Calculated properties

optB88-vdW gives Ta₂TiSi₂ in P4/mbm, #127 (remark: doubtful: it includes the strain energy of another functional's geometry) a formation energy of -0.56 eV/atom.

vdW-DF2 gives NiTi₃ in Cmcm, #63 (remark: doubtful: it includes the strain energy of another functional's geometry) a formation energy of -0.15 eV/atom.

r2SCAN gives AgYLaCa in P4mm, #99 a formation energy of -0.12 eV/atom.

r2SCAN+SOC predicts that Zn₇Cu₂La₃ in C2/m, #12 (remark: doubtful: it includes the strain energy of another functional's geometry) has a formation energy of -0.30 eV/atom.

GAM gives Zn₃CdS₄ in Cm, #8 (remark: doubtful: it includes the strain energy of another functional's geometry) a formation energy of -0.61 eV/atom.

rVV10 predicts that MoW₂NbS₈ in Pm, #6 has a formation energy of -0.98 eV/atom.

HSE06 predicts that CuRh₃Fe₂ in P3̄m1, #164 (remark: doubtful: it includes the strain energy of another functional's geometry) has a formation energy of -0.38 eV/atom.

r2SCAN gives CuKCl₂ in R3̄m, #166 a formation energy of -1.36 eV/atom.

MACE-MPA-0 (machine-learned potential) predicts that Sc₄Mg₅ in I4/mmm, #139 has a formation energy of -0.02 eV/atom.

HSE06 predicts that LaBa₂O₃ in Immm, #71 (remark: doubtful: it includes the strain energy of another functional's geometry) has a formation energy of -2.71 eV/atom.

PET-OMAD-S (machine-learned potential) predicts that GaAlMo₄W₂ in Pmmm, #47 has a formation energy of -0.14 eV/atom.

PBEsol gives Bi₄Cd₃MgNa₂Rb₂ in Fmm2, #42 a formation energy of -0.31 eV/atom.

r2SCAN predicts that FeMn₅ in P6̄m2, #187 (remark: doubtful: it includes the strain energy of another functional's geometry) has a formation energy of 0.55 eV/atom.

r2SCAN+rVV10 gives Mg2B in C2/m (remark: doubtful: it includes the strain energy of another functional's geometry) a formation energy of -0.07 eV/atom.

r2SCAN predicts that cubic hafnium pyrovanadate in Pa3̄, #205 has a formation energy of -2.92 eV/atom.

r2SCAN+rVV10 predicts that CoZrC in P6̄2m, #189 has a formation energy of -0.39 eV/atom.